{"compound": "Pd3Ni5", "space_group": "P4/mmm", "method": "BEEF-vdW", "density of states within about 0.2 eV of the Fermi level [states/eV per atom]": 1.606, "spin polarisation near the Fermi level [%]": -78.15, "largest spin moment on one atom [μB]": 0.795, "magnetocrystalline anisotropy (positive for an easy axis) [meV/atom]": 0.013, "magnetocrystalline anisotropy per volume (positive for an easy axis) [MJ/m³]": 0.166, "orbital moment of the most magnetic element [μB]": 0.072}
{"compound": "YIrSi3", "space_group": "I4mm", "method": "vdW-DF3-opt1", "density of states within about 0.2 eV of the Fermi level [states/eV per atom]": 0.293}
{"compound": "TiNb3CN3", "space_group": "P3m1", "method": "DFT (r2SCAN)", "density of states within about 0.2 eV of the Fermi level [states/eV per atom]": 0.426}
{"compound": "WGa8", "space_group": "I4/mmm", "method": "DFT (PBEsol)", "density of states within about 0.2 eV of the Fermi level [states/eV per atom]": 0.477}
{"compound": "beta-brass (CuZn)", "system": "-1.5% (111) biaxial strain", "method": "DFT (PBEsol)", "density of states within about 0.2 eV of the Fermi level [states/eV per atom]": 0.240, "mean Fermi velocity [10⁵ m/s]": 13.04, "energy relative to the unstrained cell [meV/atom]": 5.108, "mean in-plane stress, positive in tension [GPa]": -4.675}
{"compound": "Ru3Cu", "space_group": "Pmm2", "method": "LAK", "density of states within about 0.2 eV of the Fermi level [states/eV per atom]": 1.159, "mean Fermi velocity [10⁵ m/s]": 2.981}
{"compound": "SrPtAu4", "space_group": "P-6m2", "system": "lattice fixed to that of SrPtCu4", "method": "hybrid DFT (HSE06)", "density of states within about 0.2 eV of the Fermi level [states/eV per atom]": 0.137}
{"compound": "Ba2ZnAsBi", "space_group": "Cmc21", "method": "SG4", "density of states within about 0.2 eV of the Fermi level [states/eV per atom]": 0.270}
{"compound": "LaYAl2", "space_group": "Fm-3m", "method": "hybrid DFT (HSE06)", "density of states within about 0.2 eV of the Fermi level [states/eV per atom]": 0.250}
{"compound": "Pt2ZnIn2", "space_group": "P-3m1", "system": "at 8 GPa", "method": "DFT (PBEsol)", "density of states within about 0.2 eV of the Fermi level [states/eV per atom]": 0.275, "shear modulus (Hill average) [GPa]": 54.50, "Young's modulus (Hill average) [GPa]": 148.3, "elastic constant C11 [GPa]": 231.2, "elastic constant C12 [GPa]": 153.0, "elastic constant C13 [GPa]": 132.7}
{"compound": "Sr2RuFeO6", "space_group": "C2/m", "system": "-1% uniaxial strain along [100]", "method": "BEEF-vdW", "density of states within about 0.2 eV of the Fermi level [states/eV per atom]": 0.535, "spin polarisation near the Fermi level [%]": 56.23}
{"compound": "NbCr4Mo2", "space_group": "R-3m", "method": "SG4", "density of states within about 0.2 eV of the Fermi level [states/eV per atom]": 0.635}
{"compound": "TaNi4", "space_group": "R-3m", "method": "hybrid DFT (HSE06)", "density of states within about 0.2 eV of the Fermi level [states/eV per atom]": 0.422, "spin polarisation near the Fermi level [%]": -19.07, "largest spin moment on one atom [μB]": 1.157}
{"compound": "Sc2TiP3", "space_group": "P-3m1", "method": "DFT (r2SCAN)", "density of states within about 0.2 eV of the Fermi level [states/eV per atom]": 0.357}
{"compound": "anti-CdI2-type Ti2O", "space_group": "P-3m1", "system": "-2% uniaxial strain along [1-100]", "method": "MS0", "density of states within about 0.2 eV of the Fermi level [states/eV per atom]": 0.329, "mean Fermi velocity [10⁵ m/s]": 4.288, "energy relative to the unstrained cell [meV/atom]": 5.129, "uniaxial stress, positive in tension [GPa]": -6.365}
{"compound": "Ag2Au6GeSb", "space_group": "C2", "method": "OFR2", "density of states within about 0.2 eV of the Fermi level [states/eV per atom]": 0.256}
{"compound": "HfTiCoIn", "space_group": "P4mm", "system": "+2% uniaxial strain along [110]", "method": "DFT (r2SCAN)", "density of states within about 0.2 eV of the Fermi level [states/eV per atom]": 0.799, "mean Fermi velocity [10⁵ m/s]": 2.457, "spin polarisation near the Fermi level [%]": 17.81, "largest spin moment on one atom [μB]": 1.316}
{"compound": "RuPd3Ge4", "space_group": "Pm", "method": "DFT (PBEsol)", "density of states within about 0.2 eV of the Fermi level [states/eV per atom]": 0.347}
{"compound": "Y2Sc2O", "space_group": "P4/mmm", "system": "at 8 GPa", "method": "DFT (r2SCAN)", "density of states within about 0.2 eV of the Fermi level [states/eV per atom]": 0.936}
{"compound": "Au2InSn4", "space_group": "R-3m", "method": "r2SCAN+SOC", "remark": "doubtful", "density of states within about 0.2 eV of the Fermi level [states/eV per atom]": 0.400}
{"compound": "Co5Ni", "space_group": "Cmmm", "system": "under uniaxial strain of +0.8% in the [100] direction", "method": "r2SCAN+rVV10", "density of states within about 0.2 eV of the Fermi level [states/eV per atom]": 0.878, "spin polarisation near the Fermi level [%]": -70.19, "largest spin moment on one atom [μB]": 1.956, "energy relative to the unstrained cell [meV/atom]": 0.251, "uniaxial stress, positive in tension [GPa]": 0.906}
{"compound": "Ru4Ir3RhCo2", "space_group": "C2", "method": "optB88-vdW+SOC", "density of states within about 0.2 eV of the Fermi level [states/eV per atom]": 1.026, "largest spin moment on one atom [μB]": 0.414, "largest orbital moment on one atom, in size [μB]": 0.017}
{"compound": "MgCoPb", "space_group": "P4/nmm", "method": "hybrid DFT (HSE06)", "density of states within about 0.2 eV of the Fermi level [states/eV per atom]": 0.342, "shear modulus (Hill average) [GPa]": 26.67, "Young's modulus (Hill average) [GPa]": 70.91, "elastic constant C11 [GPa]": 149.6, "elastic constant C12 [GPa]": 32.17, "elastic constant C13 [GPa]": 32.06}
{"compound": "Co3Cu3Sn2", "space_group": "Pm", "method": "DFT (PBEsol)", "density of states within about 0.2 eV of the Fermi level [states/eV per atom]": 0.722, "spin polarisation near the Fermi level [%]": -11.05, "largest spin moment on one atom [μB]": 0.467}
{"compound": "Mn6O", "space_group": "P-31m", "method": "SCAN", "density of states within about 0.2 eV of the Fermi level [states/eV per atom]": 1.011}
{"compound": "TlAs2", "space_group": "P6/mmm", "method": "PBEsol+SOC", "density of states within about 0.2 eV of the Fermi level [states/eV per atom]": 0.458, "mean Fermi velocity [10⁵ m/s]": 9.607}
{"compound": "Nb2Ru3", "space_group": "I4/mmm", "system": "lattice fixed to that of V2Ru3", "method": "DFT-LDA", "density of states within about 0.2 eV of the Fermi level [states/eV per atom]": 0.997}
{"compound": "Hf3RhFe2Al3", "space_group": "P-62m", "method": "DFT (PBEsol)", "density of states within about 0.2 eV of the Fermi level [states/eV per atom]": 0.778, "shear modulus (Hill average) [GPa]": 57.06, "Young's modulus (Hill average) [GPa]": 153.3, "elastic constant C11 [GPa]": 234.2, "elastic constant C12 [GPa]": 114.8, "elastic constant C13 [GPa]": 147.0}
{"compound": "InGaAs2", "space_group": "R-3m", "system": "+1.5% biaxial strain in the (11-20) plane", "method": "hybrid DFT (HSE06)", "density of states within about 0.2 eV of the Fermi level [states/eV per atom]": 0.459, "mean Fermi velocity [10⁵ m/s]": 8.484}
{"compound": "La2ScO2", "space_group": "I4/mmm", "method": "DFT-LDA", "remark": "doubtful: it relaxed to a cell whose proportions differ from the given one's by over 8%", "density of states within about 0.2 eV of the Fermi level [states/eV per atom]": 1.798}
{"compound": "Ta2W3Mo2", "space_group": "R-3m", "system": "(0001)-plane biaxial strain: +2%, cell clamped out of plane", "method": "HSE12s", "density of states within about 0.2 eV of the Fermi level [states/eV per atom]": 0.354, "energy relative to the unstrained cell [meV/atom]": 25.21, "mean in-plane stress, positive in tension [GPa]": 11.85}
{"compound": "orthorhombic Ti3Sn", "system": "-3% (001) biaxial strain", "method": "DFT-LDA", "density of states within about 0.2 eV of the Fermi level [states/eV per atom]": 0.967}